Computed values

Within r²SCAN, chalcopyrite ZnSnAs2 (spin-paired calculation) is found to have an E_form of -0.3 eV/atom. In the lab, ZnSnAs2 (I-42d) shows a formation enthalpy of -58.6 kJ/mol, or -0.152 eV/atom. SrCuF4 (I4/mcm) was studied in r²SCAN, where its E_form equals -3.1 eV/atom. olivine-type Mg2GeSe4 was studied in r2SCAN+rVV10, where its E_form equals -1.0 eV/atom. Ti8Mo2Ir (C2/m) was studied in r²SCAN, where its E_form equals -0.3 eV/atom. Within r²SCAN, LaRh3Pb2 (P6/mmm) is found to have an E_form of -0.4 eV/atom. Within r²SCAN, Bi2Ge3O9 (P6_3/m) is found to have an E_form of -1.7 eV/atom. LiInGe2O6 (Pbca) was studied in r²SCAN, where its E_form equals -1.9 eV/atom. SrIr2Ge2 (I4/mmm) was studied in r2SCAN+rVV10, where its E_form equals -0.7 eV/atom.